Computed values

Within PBEsol, SnSi3O8 [C2] is found to have a minimum first-shell distance around Sn of 1.940 Å and a longest Sn bond length in the first coordination shell of 1.948 Å.
cubic zinc titanium oxide (ZnTiO₃) [Pm3̄m] (with the lattice vectors of CdTiO₃) was studied in r2SCAN (remark: doubtful), where its density of electronic states g(E) within roughly 0.2 eV on either side of the Fermi level equals 0.041 states/eV per atom.
GeSi2O6 [C222] (+3% uniaxial strain along [010], other dimensions held) was studied in PBE, where its electron effective mass equals 0.53 m_e.
Within LDA, W3NbSe5Te3 [P3m1] is found to have a volume of 21.7 Å³/atom.